DFT results

Ba₂SrS₃, thin (100)-oriented layer, approx. thickness: 11 Å, orientation: {110} (parent cubic basis) by mBEEF -> electron affinity 1.72 eV
Zn₃SSeTe (Imm2), (100) face, slab thickness = 8.1 Å by HSE06 -> electron affinity 3.39 eV